PBE0-D3(BJ)/SMD//B3LYP-D4 with no outer waters gives the aqueous conversion of [Pb(C5H7O2)(H2O)3]⁺ (roughly square pyramidal, singlet, ligand bound by 2 carbonyl O) to [Pb(C5H7O2)(H2O)2]⁺ (seesaw, singlet, ligand bound by 2 carbonyl O) (balanced by liquid water; ligand, in any protonation state: acetylacetonate) (remark: not checked against measurements) a standard Gibbs energy difference (products − reactants) at 25 °C of -6.7 kJ/mol.
DFT (r2SCAN) gives the Σ55 (756)[11-2] symmetric tilt grain boundary in bcc W (remark: not checked against measurements) a separation energy of 5.07 J m⁻².
DD-r2SCAN gives N on O's site in InGaZnO4 in P2/m (with its cations ordered, on the O site with 2 Ga + 2 Zn neighbours at a mean 2.03 Å, net spin 1 μB at charge 0 and 0 μB at charge -1) an acceptor ionization energy (0/−) of 2.86 eV and an E_c − ε(0/−) of 1.23 eV.
r2SCAN+rVV10 gives the reaction Si-CH3 + H2 → Si-H + CH4 of one molecule with one Si-CH3 bond in organosilicate glass (SiCOH) with one methyl group to each Si (modelled as Si22C22O33H66) (at one 1.85 Å bond picked for a low transition state, with the attacked Si bonded to 2 O and 2 C, and the leaving C to 3 H and 1 Si at angles of 111°, 111° and 113° to the bond) (remark: not checked against measurements; the glass is a bond-switching model) an E(pre-reaction complex) − E(empty glass) − E(free molecule) of -0.08 eV.
ωB97M-V//r2SCAN+rVV10 predicts that the reaction La* + F* + HBr(g) → LaBr* + HF(g) at a top La atom (originally bonded to 9 F) on LaF3(0001) surface (1.33 nm² surface cell) (remark: not checked against measurements) has a ΔE_rxn for the ligand-uptake step of -0.29 eV.
PBE0-D3(BJ) gives the gas-phase reaction Sn(SiMe3)4 → Sn(SiMe3)3 + SiMe3 a bond dissociation energy at 298 K (as an enthalpy) of 276.2 kJ/mol and an entropy of reaction, ΔS_rxn (T = 298 K, P = 1 bar) of 212 J/(mol K).
HSE06-D3(BJ)//r2SCAN+rVV10 predicts that 3-hexyne adsorbed on β-Si3N4(0001) with 6.0 × 10¹⁴ cm⁻² OH and 6.0 × 10¹⁴ cm⁻² NH (1.50 nm² supercell) (remark: not checked against measurements; the slab has a lower form) has a molecular adsorption energy, E(surface + molecule) − E(surface) − E(molecule) of -0.67 eV.
RPBE-D3//r2SCAN+rVV10 predicts that H2O2/a-SiO2 with 4.1 surface OH groups per nm² (undissociated, 0.69 molecules/nm²) (remark: the same calculation in r2SCAN+rVV10 missed its lab check; one small patch, and a learned potential made the glass; the surface is metastable, as it has a lower form) has an E_slab+ads − E_slab − E_ads,free of -0.67 eV.
r2SCAN with a full core hole gives an O atom (neighbours Ga at 1.83 Å (which has 4 O), Zn at 1.89 Å (4 O), Zn at 1.95 Å (4 O)) in amorphous indium gallium zinc oxide with an atomic ratio of In:Ga:Zn = 1:3:6 (defect-free quenched configuration #2, spectral broadening 1 eV, measured ZnO peak used as the energy calibration standard) (remark: such values missed their lab check; a learned potential made the glass) an onset energy of the oxygen K-edge NEXAFS spectrum at the 0.25 Mb level of 532.37 eV, an O K-edge XAS centroid (528–548 eV) of 538.70 eV, a X-ray absorption peak energy E_p (O K edge, 1st of 3 peaks) of 534.1 eV, an absorption peak position E_peak at the O K edge (peak 2 of 3) of 538.0 eV and an O K-edge absorption peak energy (3rd of 3 peaks) of 547.0 eV.
scalar-relativistic ωB97M-V gives an isolated pair of neutral Ca and Ni atoms (lowest electronic state found, head-on collision, by centre-of-mass energy) (remark: not checked against measurements) a r_min at 1 eV of 1.702 Å, a r_min at 3 eV of 1.551 Å, a r_min at 10 eV of 1.351 Å, a r_min at 30 eV of 1.148 Å, a r_min at 100 eV of 0.904 Å and a r_min at 300 eV of 0.697 Å.
r2SCAN+rVV10 predicts that an S atom (in F2S; bonded to 2 F, and to Ta of the surface) of reacted SF6 (split into F2S (on Ta) and 4 × F (on Ta)) on distorted form of the adsorbate-free c-TaN(100) surface (adsorption density 0.65 nm⁻²) (remark: the thin slab distorts; the surface is metastable, as it has a lower form; other products may be lower) has a S-F bond distance of 1.59 Å, a S(adsorbate)-Ta(surface) bond distance of 2.57 Å and a height z (z = 0 at the top heavy atom of the adsorbate-free surface) of 1.9 Å.
r2SCAN+rVV10 predicts that an O atom (bonded to 2 H, and to Al of the surface; donating an H bond to O) of intact adsorbed H2O on clean a-Al2O3 slab (adsorption density 0.90 nm⁻²) (remark: one small patch, and a learned potential made the glass; at best metastable, as a reacted form is lower) has a min. O-H bond distance of 0.97 Å, a longest O-H bond distance of 0.98 Å, an O(adsorbate)-Al(surface) bond distance of 1.99 Å, a H···A contact length of the donated hydrogen bond (A = O) of 2.08 Å and a height z (z = 0 at the top heavy atom of the adsorbate-free surface) of -0.5 Å.